[PBEsol+DMFT] Ni7Ag (space group No. 166): calculated E_gap = 0.0 eV
[HSE06] Zn2Cr4CN (space group No. 164): calculated E_gap = 0.0 eV
[HSE06] Tl2PtF6 (space group No. 164): calculated E_gap = 3.9 eV
[HSE06] CrHf8 (space group No. 139): calculated E_gap = 0.0 eV
[mBEEF] Pb7CdBa2 (space group No. 115): calculated E_gap = 0.0 eV
[PBEsol] SnTi3 (space group No. 63), +1.12% [100]/[010] shear strain: calculated E_gap = 0.0 eV
[optB88-vdW] GeSb2Te4 (space group No. 119): calculated E_gap = 0.0 eV
[HSE06+D3] cinnabar-type HgO, +1% uniaxial deformation along [11-20]: calculated E_gap = 2.7 eV [experiment: unstrained HgO (montroydite, Pnma): band gap = 1.9 eV]